DFT results

We ran r2SCAN + transition-state theory with r2SCAN vibrations on the cobalt silicide CoSi2 in Fm-3m, cubic (0.2 at.% Co-rich) (remark: this method missed its lab check on diffusion in compounds; the vibrations may not be converged with the k-points; a lower path may exist) and found that its log10 of the net-transport (not tracer) diffusivity of Co in cm²/s at 100 °C is -39.6, its log10 of the net-transport (not tracer) diffusivity of Co in cm²/s at 300 °C is -27.0, its log10 of the net-transport (not tracer) diffusivity of Co in cm²/s at 400 °C is -23.5 and its prefactor of the net-transport (not tracer) diffusivity of Co is 0.0003 cm²/s.